Relaxed structures from a DFT study of N on As's site next to Sn on Ga's site in GaAs (F-43m)

They can include metastable forms, forms that only their symmetry keeps from distorting, and reference structures, such as a clean host or a free molecule. Many lattices were held, and may come from another functional. Learned potentials proposed many of the starting structures, and made any amorphous part.

A supercell with the defect (31 As, 31 Ga, 1 N and 1 Sn atoms, net moment 1 μB), relaxed in r2SCAN:
64
Lattice="0 0 -11.3358 11.3362 0 0 0 -11.3362 0" pbc="T T T"
Ga 8.489 -8.488 -11.318
As 1.421 -4.173 -10.01
As 4.173 -1.421 -10.01
As 1.46 -9.857 -9.868
As 7.069 -9.921 -9.921
As 4.25 -7.075 -9.932
As 9.921 -7.069 -9.92
As 7.076 -4.25 -9.932
As 9.857 -1.46 -9.868
Ga 2.823 -5.63 -8.55
Ga 5.631 -2.823 -8.551
Ga 8.473 -11.313 -8.471
Ga 5.656 -8.497 -8.503
Ga 11.314 -8.472 -8.471
Ga 8.498 -5.654 -8.502
Ga 0.009 -2.85 -8.5
Ga 2.85 -0.009 -8.501
As 4.262 -9.936 -7.077
As 9.919 -9.918 -7.065
As 1.429 -7.063 -7.071
As 7.095 -7.094 -7.092
As 4.259 -4.259 -7.11
As 9.936 -4.261 -7.075
As 1.42 -1.419 -7.087
As 7.063 -1.428 -7.073
Ga 8.5 -8.498 -5.651
Ga 5.677 -5.678 -5.682
Ga 2.851 -2.851 -5.687
Ga 0.003 -0.003 -5.651
Ga 2.836 -8.542 -5.646
Ga 0.015 -5.647 -5.634
Ga 8.54 -2.835 -5.646
Ga 5.647 -0.015 -5.635
As 4.265 -7.11 -4.26
As 7.108 -4.266 -4.26
As 1.444 -10.004 -4.188
As 7.084 -9.936 -4.245
As 9.934 -7.083 -4.242
As 1.447 -4.222 -4.224
As 4.221 -1.447 -4.224
As 10.004 -1.445 -4.188
Ga 0.023 -8.513 -2.853
Ga 2.853 -5.684 -2.854
Ga 5.682 -2.854 -2.856
Ga 8.513 -0.023 -2.854
Ga 5.638 -8.551 -2.827
Ga 8.549 -5.637 -2.825
Ga 0.277 -2.685 -2.69
Ga 2.686 -0.275 -2.69
N 1.561 -1.56 -1.583
As 9.902 -9.902 -1.45
As 4.173 -10.005 -1.433
As 1.421 -7.085 -1.423
As 7.073 -7.073 -1.432
As 4.222 -4.223 -1.444
As 10.006 -4.172 -1.433
As 7.084 -1.422 -1.426
Ga 2.676 -2.675 -0.272
Sn 0.232 -0.233 -0.167
Ga 2.854 -8.495 -0.017
Ga 11.335 -5.652 -0.009
Ga 5.646 -5.646 -0.01
Ga 8.495 -2.853 -0.017
Ga 5.653 0 -0.011

A supercell with the defect (31 As, 31 Ga, 1 N and 1 Sn atoms, net moment 1 μB), relaxed in HSE06:
64
Lattice="0 0 -11.3358 11.3362 0 0 0 -11.3362 0" pbc="T T T"
Ga 8.493 -8.493 -11.32
As 1.424 -4.17 -10.012
As 4.17 -1.423 -10.012
As 1.454 -9.862 -9.871
As 7.069 -9.921 -9.922
As 4.249 -7.077 -9.932
As 9.919 -7.069 -9.921
As 7.077 -4.249 -9.932
As 9.861 -1.454 -9.872
Ga 2.824 -5.63 -8.551
Ga 5.63 -2.823 -8.552
Ga 8.472 -11.313 -8.471
Ga 5.658 -8.497 -8.502
Ga 11.314 -8.471 -8.471
Ga 8.497 -5.657 -8.501
Ga 0.009 -2.848 -8.503
Ga 2.849 -0.009 -8.503
As 4.261 -9.936 -7.08
As 9.918 -9.917 -7.066
As 1.429 -7.062 -7.072
As 7.092 -7.093 -7.09
As 4.258 -4.257 -7.109
As 9.936 -4.26 -7.079
As 1.418 -1.418 -7.087
As 7.062 -1.429 -7.072
Ga 8.499 -8.498 -5.65
Ga 5.675 -5.676 -5.679
Ga 2.849 -2.849 -5.686
Ga 0.002 -0.001 -5.652
Ga 2.834 -8.543 -5.647
Ga 0.013 -5.648 -5.634
Ga 8.543 -2.834 -5.646
Ga 5.648 -0.012 -5.634
As 4.263 -7.109 -4.26
As 7.108 -4.263 -4.261
As 1.445 -10.005 -4.186
As 7.085 -9.933 -4.242
As 9.933 -7.084 -4.241
As 1.446 -4.222 -4.224
As 4.221 -1.445 -4.225
As 10.006 -1.445 -4.187
Ga 0.024 -8.514 -2.851
Ga 2.852 -5.683 -2.853
Ga 5.681 -2.854 -2.855
Ga 8.514 -0.024 -2.852
Ga 5.635 -8.55 -2.825
Ga 8.549 -5.635 -2.824
Ga 0.282 -2.683 -2.688
Ga 2.683 -0.281 -2.689
N 1.563 -1.562 -1.586
As 4.17 -10.008 -1.434
As 9.909 -9.91 -1.445
As 1.42 -7.084 -1.421
As 7.075 -7.075 -1.431
As 4.222 -4.223 -1.443
As 10.008 -4.17 -1.434
As 7.083 -1.423 -1.426
Ga 2.672 -2.671 -0.278
Sn 0.238 -0.239 -0.167
Ga 2.852 -8.498 -0.016
Ga -0.001 -5.652 -0.007
Ga 5.647 -5.647 -0.009
Ga 8.498 -2.852 -0.017
Ga 5.653 -0.001 -0.009

A supercell with the defect (31 As, 31 Ga, 1 N and 1 Sn atoms, net moment 1 μB), relaxed in PBEsol:
64
Lattice="0 0 -11.3358 11.3362 0 0 0 -11.3362 0" pbc="T T T"
Ga 8.491 -8.491 -11.322
As 1.426 -4.176 -10.012
As 4.175 -1.427 -10.012
As 1.469 -9.868 -9.876
As 7.075 -9.927 -9.926
As 4.25 -7.077 -9.932
As 9.926 -7.074 -9.925
As 7.077 -4.25 -9.931
As 9.867 -1.468 -9.875
Ga 8.48 -11.316 -8.473
Ga 5.661 -8.501 -8.506
Ga 11.316 -8.48 -8.473
Ga 8.502 -5.66 -8.505
Ga 2.827 -5.632 -8.548
Ga 0.017 -2.856 -8.5
Ga 5.632 -2.827 -8.548
Ga 2.856 -0.017 -8.499
As 4.264 -9.937 -7.08
As 9.92 -9.92 -7.065
As 1.427 -7.062 -7.075
As 7.094 -7.094 -7.094
As 4.256 -4.256 -7.107
As 9.937 -4.263 -7.079
As 1.418 -1.418 -7.085
As 7.061 -1.427 -7.076
Ga 8.499 -8.499 -5.652
Ga 5.676 -5.677 -5.682
Ga 2.847 -2.848 -5.682
Ga 2.837 -8.541 -5.65
Ga 0.016 -5.646 -5.629
Ga 8.541 -2.836 -5.65
Ga 0.003 -0.003 -5.648
Ga 5.646 -0.015 -5.629
As 4.264 -7.107 -4.261
As 7.106 -4.264 -4.261
As 1.453 -10.006 -4.189
As 7.082 -9.932 -4.244
As 9.931 -7.081 -4.245
As 1.441 -4.212 -4.217
As 10.006 -1.453 -4.188
As 4.211 -1.441 -4.217
Ga 0.03 -8.51 -2.863
Ga 2.854 -5.678 -2.856
Ga 5.678 -2.853 -2.856
Ga 8.512 -0.03 -2.862
Ga 5.636 -8.55 -2.825
Ga 8.549 -5.636 -2.825
Ga 0.275 -2.678 -2.669
Ga 2.678 -0.275 -2.669
As 9.901 -9.9 -1.467
N 1.528 -1.528 -1.541
As 4.173 -10.006 -1.435
As 1.423 -7.083 -1.428
As 7.07 -7.071 -1.435
As 4.216 -4.216 -1.441
As 10.005 -4.173 -1.435
As 7.084 -1.424 -1.428
Ga 2.667 -2.666 -0.265
Sn 0.226 -0.226 -0.171
Ga 2.858 -8.495 -0.021
Ga 0.001 -5.655 -0.012
Ga 5.646 -5.646 -0.007
Ga 8.495 -2.858 -0.021
Ga 5.655 -0.002 -0.012

A supercell with the defect (31 As, 31 Ga, 1 N and 1 Sn atoms, net moment 1 μB), relaxed in RPBE:
64
Lattice="0 0 -11.3358 11.3362 0 0 0 -11.3362 0" pbc="T T T"
Ga 8.493 -8.491 -11.325
As 1.427 -4.175 -10.011
As 4.175 -1.428 -10.012
As 1.458 -9.861 -9.874
As 7.073 -9.922 -9.927
As 4.248 -7.076 -9.931
As 9.922 -7.071 -9.924
As 7.077 -4.248 -9.932
As 9.861 -1.459 -9.873
Ga 5.63 -2.822 -8.55
Ga 8.475 -11.31 -8.47
Ga 5.658 -8.499 -8.506
Ga 11.311 -8.475 -8.469
Ga 8.497 -5.656 -8.504
Ga 2.822 -5.631 -8.55
Ga 0.013 -2.852 -8.503
Ga 2.852 -0.013 -8.503
As 4.264 -9.939 -7.08
As 9.919 -9.919 -7.061
As 1.429 -7.062 -7.074
As 7.094 -7.095 -7.094
As 4.259 -4.259 -7.109
As 9.938 -4.264 -7.079
As 1.418 -1.418 -7.087
As 7.062 -1.429 -7.074
Ga 2.835 -8.542 -5.652
Ga 5.676 -5.678 -5.682
Ga 2.849 -2.849 -5.688
Ga 8.542 -2.835 -5.651
Ga 8.498 -8.498 -5.649
Ga 0.015 -5.649 -5.629
Ga 0.003 -0.003 -5.648
Ga 5.649 -0.015 -5.629
As 4.264 -7.11 -4.261
As 7.109 -4.266 -4.262
As 1.456 -10.006 -4.189
As 7.084 -9.932 -4.24
As 9.932 -7.084 -4.24
As 1.442 -4.215 -4.222
As 10.006 -1.456 -4.189
As 4.215 -1.442 -4.222
Ga 0.03 -8.515 -2.859
Ga 2.853 -5.681 -2.856
Ga 5.68 -2.854 -2.858
Ga 8.516 -0.029 -2.859
Ga 5.636 -8.55 -2.822
Ga 8.549 -5.636 -2.822
Ga 0.271 -2.684 -2.679
Ga 2.685 -0.27 -2.679
As 9.908 -9.908 -1.454
N 1.533 -1.533 -1.549
As 4.172 -10.006 -1.436
As 1.421 -7.083 -1.426
As 7.071 -7.072 -1.434
As 4.219 -4.22 -1.44
As 10.006 -4.172 -1.437
As 7.084 -1.423 -1.429
Ga 2.672 -2.672 -0.262
Sn 0.233 -0.234 -0.165
Ga 2.855 -8.495 -0.021
Ga -0.001 -5.654 -0.01
Ga 5.646 -5.646 -0.008
Ga 8.495 -2.855 -0.022
Ga 5.656 -0.001 -0.012
